DFT results

* dissociation of adsorbed Ru(cyclo[C(CH<sub>2</sub>CH<sub>2</sub>)CHCHCHCHCH]) into Ru* and cyclo[C(CH<sub>2</sub>CH<sub>2</sub>)CHCHCHCHCH]* on Ru(10-15): RPBE//rev-vdW-DF2 (remark: this method puts whole depositions too far uphill) surface reaction energy ΔE, each adsorbate in its own cell 0.22 eV